Calculated properties

We ran MACE-MPA-0 (machine-learned potential) on tetragonal ZrO2 (-1.2% uniaxial strain along [001]) and found that its energy difference ΔE with respect to the unstrained lattice is 1.445 meV atom⁻¹ and its uniaxial stress σ (positive in tension) is -3.349 GPa.

When Co3NiSi8 (C2/m) is calculated with RPBE (remark: doubtful: it includes the strain energy of another functional's geometry), the ΔHf is -0.4 eV per atom.

When WS2 (P63/mmc) (+3.6% biaxial strain in the (0001) plane) is calculated with optB88-vdW, the energy difference ΔE with respect to the unstrained lattice is 40.53 meV atom⁻¹ and the mean in-plane stress σ∥ (positive = tensile) is 9.240 GPa.

We ran DFT-PBE on ZnAl2GeN4 (Pm) (remark: doubtful: it includes the strain energy of another functional's geometry) and found that its ΔHf is -0.7 eV per atom.

We ran PBE+D3(BJ) on VSe2 (P-3m1) (remark: doubtful) and found that its magnetic moment is 0.2 μB per atom.

When HgTiPt2 (Fm-3m) is calculated with MACE-MPA-0 (machine-learned potential), the min. optical phonon freq. at Γ (imag. as negative) is 53.20 cm⁻¹.

We ran r2SCAN+rVV10 on trigonal SnWSe4 (P3m1, No. 156) (at 4 GPa) and found that its density of states within about 0.2 eV of the Fermi energy is 0.213 states/eV per atom.

We ran rev-vdW-DF2 on h-BN (P63/mmc) (-2.25% biaxial strain in the (0001) plane) and found that its min. optical phonon freq. at Γ (imag. as negative) is 36.51 cm⁻¹.

We ran DFT-PBEsol on trigonal Mn2HgS3 (P3m1, No. 156) and found that its density of states within about 0.4 eV of the Fermi energy is 0.282 states/eV per atom, its spin polarization near the Fermi level is -16.85 % and its maximum local spin moment is 4.190 μ_B.

When trigonal Ga6P5As (P3m1, No. 156) is calculated with DFT-r2SCAN, the calculated minimum direct energy gap is 1.287 eV.

We ran DFT-r2SCAN on rhombohedral PbMnAs2 (R3m, No. 160) (at 4 GPa) and found that its magnetic moment is 1.0 μB per atom.

When cinnabar-type CdTe (P3121) is calculated with DFT-r2SCAN, the calculated minimum direct energy gap is 0.704 eV. Measurements on CdTe (F-43m) find a band gap of 1.5 eV (bulk).